compound, system, theory, remark, F 1s BE shift (reference: F attached to N in NF3 vapor) [eV]
"Ge(100)-(2×1) with two H atoms per dimer, one at each end", "F atom (bonded to Ge of the surface) of reacted NF3 (split into F2N (on Ge) and F (on Ge)), adsorbate coverage of 0.78 per nm²", HSE06 ΔSCF on r²SCAN+rVV10 geometries, not checked against measurements; other products may be lower, -6.06